compound, symmetry, theory, remark, formation energy [eV/atom]
orthorhombic Cu2HgTiSe2Te2, "Fmm2, #42", DFT (r2SCAN), -, -0.4
orthorhombic V4NiPd intermetallic, "Cmmm, #65", r2SCAN+rVV10, -, -0.1
cubic ScTa2 intermetallic, "Fd-3m, #227", PET-MAD-S 1.6 (machine-learned potential), -, 0.1
cubic Ta4CO3, "Pm-3m, #221", DFT (r2SCAN), -, -0.9
rhombohedral titanium tungsten oxide Ti6WO12, "R-3, #148", r2SCAN+D3(BJ), -, -3.0
rhombohedral lithium silver fluoride LiAgF2, "R-3m, #166", RPA@r2SCAN, -, -2.0
tetragonal silver zinc gallium oxide AgZn2GaO4, "I-42m, #121", DFT (PBEsol), -, -1.3
tetragonal lithium gallium tin sulfide LiGaSnS4, "I-4, #82", vdW-DF-cx, doubtful: it includes the strain energy of another functional's geometry, -0.8
cubic Pt6MgAl intermetallic, "Fm-3m, #225", WC, -, -0.6
monoclinic Cu2HgSiSSe3, "Cm, #8", DFT (r2SCAN), -, -0.4
monoclinic niobium titanium molybdenum silicide NbTiMo2Si4, "Pm, #6", PET-MAD-S 1.6 (machine-learned potential), doubtful: it relaxed to a cell whose proportions differ from the given one's by over 8%, -0.5
cubic VCo intermetallic, "Pm-3m, #221", DFT (r2SCAN), -, -0.2
tetragonal SrAgIn2Sn intermetallic, "I4mm, #107", DFT (r2SCAN), -, -0.4
orthorhombic Ga2BiSbS8, "Cmmm, #65", DFT (PBEsol), -, -0.1
orthorhombic Ba5TeSe4, "Immm, #71", DFT-LDA, doubtful: it includes the strain energy of another functional's geometry, -2.0
rhombohedral magnesium zinc oxide Mg2Zn3O5, "R3m, #160", DFT (r2SCAN), -, -2.1